Q: What does DFT-HSE06 give for vanadium replacing Ga in monoclinic InGaZnO4 (indium gallium zinc oxide) (P2/m) (ordered cations, spin moment of 0 μB in the +2 charge state and 1 μB in the +1 charge state) (remark: such energies were too low in their lab check)?
A: The vertical emission energy for radiative capture of an electron by the defect in charge state +2 is 0.27 eV, the Franck-Condon photoionization energy for electron release from charge +1 is 2.60 eV, the classical (Franck-Condon) emission energy for radiative hole capture at charge +1 is 0.42 eV and the vertical absorption energy for exciting a valence band electron to the defect at charge +2 is 2.75 eV.

Q: What does HSE06 ΔSCF on r²SCAN+rVV10 geometries give for a surface O atom (bonded to H and Si, and to Hf of the adsorbate; donating an H bond to O; level with the adsorbate-free surface's top heavy atom) beside the adsorbed product of the step O-HfCl3* + H2S → O-HfCl2(SH)* + HCl (earlier: HfCl4 binds at O-H and loses Cl as HCl) on α-cristobalite SiO2(101) surface with 4.9 single silanol groups per nm² (adsorption density 0.61 nm⁻²) (remark: its lab check passed, but had no case like this; the product may have lower forms)?
A: The O 1s core-electron binding energy (CEBE) from the adsorbate-free substrate's vacuum level on a scale anchored to one measured line is 539.46 eV and the oxygen 1s core-electron binding energy shift (ΔCEBE) from the same level in the substrate is 1.51 eV.

Q: What does PBE0-D3(BJ)//ωB97X-D3(BJ) give for the gas-phase dipolar dissociation AlCl2(NC4H8) + e⁻ → AlCl2⁻ + NC4H8⁺ (rearranged) + e⁻ (ligand: pyrrolidino) (remark: not checked against measurements)?
A: The 0 K thermochemical threshold energy is 6.80 eV.

Q: What does scalar-relativistic CCSD(T) give for an isolated pair of neutral Fe and Cs atoms (lowest electronic state found, relative to the separate atoms) (remark: not checked against measurements)?
A: The interaction energy at a separation of 0.4 Å is 4164.4 eV, the interaction energy at a separation of 0.45 Å is 2974.7 eV, the interaction energy at a separation of 0.5 Å is 2124.0 eV, the interaction energy at a separation of 0.6 Å is 1147.1 eV, the interaction energy at a separation of 0.7 Å is 674.5 eV and the interaction energy at a separation of 0.8 Å is 416.6 eV.

Q: What does DFT-r2SCAN give for the C–H complex (C_Si–H_i) in c-Si (charge +1, C3v symmetry, local vibrational mode: the 4th highest of 4)?
A: The harmonic frequency ω is 549 cm⁻¹, the wavenumber ν̃ in the harmonic approximation for ²H on the defect's H site is 540 cm⁻¹ and the harmonic vibrational wavenumber after ¹²C → ¹³C isotopic substitution of the defect's C is 540 cm⁻¹.

Task: estimate the scalar-relativistic CCSD(T) result for an isolated pair of neutral Ga and Pb atoms (lowest electronic state found, relative to the separate atoms) (remark: not checked against measurements).
Answer: interaction energy at a separation of 0.8 Å 556.7 eV, interaction energy at a separation of 0.9 Å 344.6 eV and interaction energy at a separation of 1 Å 214.9 eV

Task: estimate the ωB97M(2)//PBE0-D3(BJ) result for the gas-phase reaction SiH3(hfac) → SiH3 + hfac (hfac: hexafluoroacetylacetonato) (remark: not checked against measurements).
Answer: bond-breaking enthalpy at 298 K 408.6 kJ mol⁻¹

Q: What does rev-vdW-DF2 give for substitutional Ta on the Si site 0.6 Å below the Ni-terminated δ-Ni2Si(100) surface (b < a < c setting) (remark: this method missed its lab check on pure metals; the clean slab may be magnetic)?
A: The substitutional formation energy E_form (Ta supplied by solid tantalum, Si removed to solid silicon) is 1.64 eV.